Calculated properties

optB88-vdW gives a hexagonal TaMoN2(11-20) slab in P-6m2, hexagonal (4.3 Å film) a density of states within about 0.2 eV of the Fermi energy of 0.535 states/eV per atom.
DFT-HSE06 gives tetragonal LaIrRhAs2 in P4/nmm, tetragonal a density of states within about 0.2 eV of the Fermi energy of 0.445 states/eV per atom.
DFT-HSE06 gives a (10-10) film of Co3AuSn2 (about 11 Å thick (on the ordered crystal's own axes)) a density of states within about 0.2 eV of the Fermi energy of 0.233 states/eV per atom, a spin polarization around the Fermi energy of 2.79 % and a maximum spin magnetic moment on a single atom of 1.998 Bohr magnetons.
DFT-HSE06 gives a (100) film of MgYAl4 (about 9 Å thick ({11-20} on the underlying hexagonal axes), with Zn for the outermost Mg) (remark: doubtful) a density of states within about 0.2 eV of the Fermi energy of 0.340 states/eV per atom.
rev-vdW-DF2 predicts that a rhombohedral CaCu2Al(11-20) slab in R3m, rhombohedral (8.3 Å film) has a density of states within about 0.2 eV of the Fermi energy of 0.655 states/eV per atom.
DFT-HSE06 gives a (110) film of VNi5 (about 9 Å thick ({311} on the underlying cubic axes), with Pd for the outermost Ni) a density of states within about 0.2 eV of the Fermi energy of 0.453 states/eV per atom.
DFT-r2SCAN gives the (100) surface of MnAu6Ag2 in C2/m (8.6 Å film) a density of states within about 0.2 eV of the Fermi energy of 0.277 states/eV per atom and a maximum spin magnetic moment on a single atom of 4.437 Bohr magnetons.
DFT-PBEsol gives a hexagonal Co3PtNi3(0001) slab in P63/m, hexagonal (4.1 Å film) a density of states within about 0.2 eV of the Fermi energy of 1.263 states/eV per atom, a spin polarization around the Fermi energy of -78.11 % and a maximum spin magnetic moment on a single atom of 1.926 Bohr magnetons.